Calculated properties

Zr4Al3 (P6/mmm), randomly placed Zr vacancies, 6.2 per 100 lattice sites, or 11% of the Zr sites, begun with parallel moments, atoms at rest, averaged over directions
functional: r2SCAN + Kubo-Greenwood on PBEsol geometries
remark: some moments ended antiparallel, which may not be the lowest order; many defects may have changed form on relaxing; this functional tends to overestimate metals' moments; relaxed without spin
spin-resolved residual resistivity for spin aligned with the starting magnetization: 310 μΩ·cm
spin-down residual resistivity (spin antiparallel to the initial moments): 310 μΩ·cm